formula  system  method  remark  result
(0001) face of 4H-SiC fully covered with OH, one on each surface Si atom  ordered monolayer of the silanetriol C2H8O3Si (O-H* + R-Si(OH)3 → O-Si(OH)2R* + H2O, R = ethyl), packing density 3.49 molecules/nm², 2 per supercell  rev-vdW-DF2  on the hexagonally stacked one of this polytype's two terraces; the silanes aren't cross-linked  number of adsorbate–surface bonds averaged over the molecules 1 per molecule; average Si(molecule)–O(surface) bond distance 1.67 Å
bare Rh(111)  ordered monolayer of C6H6O (R-OH → RO* + ½ H2, R = phenyl), 3.22 molecules per nm², 1 per cell  rev-vdW-DF2  -  number of adsorbate–surface bonds averaged over the molecules 2 per molecule; O(molecule)–Rh(surface) bond length 2.06 Å; C(molecule)–Rh(surface) bond length 2.21 Å
uncoated NiAl(110) substrate  ordered monolayer of the thiol C2H6S (R-SH → RS* + ½ H2, R = ethyl), packing density 3.46 molecules/nm², 2 per supercell  rev-vdW-DF2  -  number of adsorbate–surface bonds averaged over the molecules 3 per molecule; average S(molecule)–Ni(surface) bond distance 2.26 Å; average S(molecule)–Al(surface) bond distance 2.43 Å
clean Cu(110) single-crystal surface  ordered monolayer of the phosphonic acid C6H7O3P (R-PO(OH)2 → RPO3H* + ½ H2, R = phenyl), packing density 3.19 molecules/nm², 2 per supercell  rev-vdW-DF2  -  number of adsorbate–surface bonds averaged over the molecules 3 per molecule; average O(molecule)–Cu(surface) bond distance 2.07 Å
clean Au(111) single-crystal surface  ordered monolayer of the alkyne C8H6 (R-C≡CH → RCC* + ½ H2, R = phenyl), packing density 4.58 molecules/nm², 2 per supercell  rev-vdW-DF2  without the herringbone reconstruction  number of adsorbate–surface bonds averaged over the molecules 3 per molecule; average C(molecule)–Au(surface) bond distance 2.23 Å
uncoated RuAl(110) substrate  ordered monolayer of the amine C6H7N (R-NH2 → RNH2*, R = phenyl), packing density 3.99 molecules/nm², 2 per supercell  rev-vdW-DF2  r2SCAN+rVV10's magnetism here may be an artefact  number of adsorbate–surface bonds averaged over the molecules 2 per molecule; average N(molecule)–Ru(surface) bond distance 2.27 Å; average C(molecule)–Ru(surface) bond distance 2.30 Å